Crystal  Symmetry  System  Functional  Remark  E_surf [J/m²]
(001) marcasite-type ruthenium dinitride surface  -  d_slab = 5.3 Å  HSE06 hybrid DFT  -  1.39
ZrRuAl  Cmcm  (100) surface, 8.2 Å film  r2SCAN+SOC  doubtful: it includes the strain energy of another functional's geometry  2.06
CdHg3Se2Te2  R3m  (11-20) surface, 4.5 Å film  r2SCAN meta-GGA  -  0.15
(001) KHSe₃ surface  P1̄  d_slab = 6.3 Å  r2SCAN meta-GGA  doubtful: it includes the strain energy of another functional's geometry  0.17
rubidium hexachlorohafnate (Rb₂HfCl₆)  R3̄  (101̄1) slab, d_slab = 11.6 Å  MS-PBEl  doubtful: it includes the strain energy of another functional's geometry  0.02
(001) Sc₄BBi₂ surface  I4/mmm  d_slab = 7.5 Å  SevenNet-l3i5 (machine-learned potential)  -  0.50
(112̄0) FePt₂Au surface  R3̄m  d_slab = 6.9 Å  EAM (force field)  -  2.06
(101̄0) RuZn₂Si surface  P6₃/mmc  d_slab = 6.9 Å  HSE06 hybrid DFT  doubtful: it includes the strain energy of another functional's geometry  1.92
(100) Hf₄Rh₃Zn surface  I4/mmm  d_slab = 11.6 Å  vdW-DF3-opt2  doubtful: it includes the strain energy of another functional's geometry  1.77
(010) MgCd₂STe₂ surface  Cm  d_slab = 4.4 Å  HSE06 hybrid DFT  -  0.24
(101) Ir₂NiO₆ surface  P4₂/mnm  d_slab = 8.0 Å  PET-OMat-S (machine-learned potential)  -  1.78
(0001) Pt₂Ga₂Al surface  P3̄m1  d_slab = 10.3 Å  r2SCAN+SOC  doubtful: it includes the strain energy of another functional's geometry  1.26
(001) ordered Ta₀.₈Nb₀.₂C surface  I4/m  d_slab = 8.9 Å  SevenNet-l3i5 (machine-learned potential)  -  1.51
nickel(II) stannate (NiSnO₃)  R3̄  (0001) slab, d_slab = 9.2 Å  rigid-ion Morse (force field)  -  2.68
(010) MgY₂Te₄ surface  C2/m  d_slab = 8.5 Å  r2SCAN meta-GGA  -  0.48
(001) Zr₅Ni₂ surface  C2/c  d_slab = 9.3 Å  DFT (PBEsol)  -  1.81
(112̄0) ordered GeS₀.₅Te₀.₅ surface  R3m  d_slab = 8.0 Å  MACE-MPA-0 (machine-learned potential)  -  0.13
(112̄0) Cr₄AuGeC₂ surface  P6̄m2  d_slab = 4.3 Å  r2SCAN meta-GGA  doubtful: it includes the strain energy of another functional's geometry  1.98
lanthanum titanium trioxide (LaTiO₃)  C2/m  (001) slab, d_slab = 17.5 Å  AM05  doubtful: it includes the strain energy of another functional's geometry  1.63
BaPdSn3  I4mm  (100) surface, 4.9 Å film  r2SCAN meta-GGA  -  0.65
(110) ScTiIrNi surface  F4̄3m  d_slab = 10.9 Å  DFT-LDA  doubtful: it includes the strain energy of another functional's geometry  1.95
(112̄0) CsAcTe₂ surface  R3̄m  d_slab = 9.7 Å  r2SCAN meta-GGA  -  0.44
Ag3Te2  P-421m  (001) surface, 5.1 Å film  r2SCAN+SOC  doubtful: it includes the strain energy of another functional's geometry  0.26
(010) CsNa₂H₃ surface  Immm  d_slab = 9.5 Å  HSEsol  doubtful: it includes the strain energy of another functional's geometry  0.23
barium silicide (BaSi₂)  C2/m  (010) slab, d_slab = 8.3 Å  PET-MAD-S 1.6 (machine-learned potential)  -  0.61
(010) CuCdGaS₃ surface  Cm  d_slab = 3.8 Å  HSE06 hybrid DFT  -  0.29
(112̄0) LiBa₂AgP₂ surface  P6̄m2  d_slab = 11.1 Å  DFT (PBEsol)  -  0.83
Sc2SeS  P63/mmc  (11-20) surface, 5.5 Å film  SevenNet-l3i5 (machine-learned potential)  -  0.82
(100) SrCaNb₂O₆ surface  I4̄2m  d_slab = 8.4 Å  DFT (PBEsol)  -  1.33
(101̄0) UPdSn surface  P6₃/mmc  d_slab = 12.8 Å  DFT (PBEsol)  -  1.39
CaCu8As4  I4/m  (101) surface, 7.1 Å film  SevenNet-0 (machine-learned potential)  -  0.64
(112̄0) ScIn₃GaN₅ surface  R3m  d_slab = 3.4 Å  HISS  doubtful: it includes the strain energy of another functional's geometry  1.29